At the HSE06 level, a C vacancy with added 2 H near the interface of SiO2 on the polar faces of 4H-SiC (3.8 Å into the 4H-SiC from interface 1, the Si face, (0001), of 4H-SiC against SiO2) (remark: one site in one model) shows a M$_{tot}$ (spin) for charge state -2 of 0.00 μ_B.